Calculated properties

hexagonal trisodium phosphide (P6$_{3}$/mmc, #194) was studied in perturbation theory (r2SCAN), where its electronic dielectric constant supplied to AMSET equals 6.4.